crystal  space group  theory  result
TaNbB  No. 63  DFT (r2SCAN)  imaginary part of the interband dielectric function at 0.5 eV 29; imaginary part of the interband dielectric function at 0.75 eV 18; imaginary part of the interband dielectric function at 1 eV 18; imaginary part of the interband dielectric function at 1.25 eV 20; imaginary part of the interband dielectric function at 1.5 eV 22; imaginary part of the interband dielectric function at 2 eV 19
Sc2ZnC  No. 194  DFT (r2SCAN)  imaginary part of the interband dielectric function at 3 eV 7.7; imaginary part of the interband dielectric function at 5 eV 5.0
ThMg3Rh4  No. 166  DFT (r2SCAN)  imaginary part of the interband dielectric function at 3 eV 15; imaginary part of the interband dielectric function at 5 eV 7.7
Y3AsTe2  No. 164  r²SCAN+rVV10  imaginary part of the interband dielectric function at 0.5 eV 32; imaginary part of the interband dielectric function at 0.75 eV 6.5; imaginary part of the interband dielectric function at 1 eV 2.7; imaginary part of the interband dielectric function at 1.25 eV 1.6; imaginary part of the interband dielectric function at 1.5 eV 1.3; imaginary part of the interband dielectric function at 2 eV 2.1